DFT results

At the r2SCAN+rVV10 level, AcAlF6 [P4/nmm] shows a theoretical density of 5.21 g/cc, a decomposition energy (negative if stable) of 165 meV/atom and an E_coh of 5.72 eV atom⁻¹.

According to r2SCAN, GaTaO4 [Pnc2] has a theoretical density of 8.19 g/cc, a decomposition energy (negative if stable) of 27 meV/atom and an E_coh of 6.35 eV atom⁻¹.